Computed values

When the Ar–vacancy complex in tungsten in #229 (argon with 14 W in its first coordination shell) is calculated with PBEsol on rescaled r²SCAN geometries (remark: not checked against measurements; the small cell strains the interstitial, raising its energy), the ZPE-uncorrected E_bind(Ar_i–vacancy) with attraction taken as positive is 8.94 eV and the energy released when the vacancy captures an interstitial Ar atom (positive if exothermic, with r²SCAN zero-point correction) is 8.99 eV.

When the V_Al–Ar complex in Ti2AlC in #194 (Ar coordinated by 6 Ti and 6 Al) is calculated with PBEsol on rescaled r²SCAN geometries (remark: not checked against measurements), the ZPE-uncorrected E_bind(Ar_i–vacancy) with attraction taken as positive is 3.68 eV and the energy released when the vacancy captures an interstitial Ar atom (positive if exothermic, with r²SCAN zero-point correction) is 3.69 eV.

We ran RPBE on rescaled r²SCAN geometries on Ar trapped at a vacancy of N in TiAlN2 in I41/amd (Ar next to 3 Al and 3 Ti and 10 N) (remark: not checked against measurements; the small cell strains the interstitial, raising its energy) and found that its ZPE-uncorrected E_bind(Ar_i–vacancy) with attraction taken as positive is 5.31 eV and its energy released when the vacancy captures an interstitial Ar atom (positive if exothermic, with r²SCAN zero-point correction) is 5.31 eV.

We ran RPBE on rescaled r²SCAN geometries on the V_N–Ar complex in tungsten mononitride in #221 (Ar coordinated by 4 W and 8 N) (remark: not checked against measurements; the lowest interstitial has a host atom off its site, which may take a high barrier to reach; in the undisturbed crystal it would dissolve less, bind to vacancies much more strongly and perhaps move faster; the small cell strains the interstitial, raising its energy) and found that its ZPE-uncorrected E_bind(Ar_i–vacancy) with attraction taken as positive is 3.56 eV and its energy released when the vacancy captures an interstitial Ar atom (positive if exothermic, with r²SCAN zero-point correction) is 3.56 eV.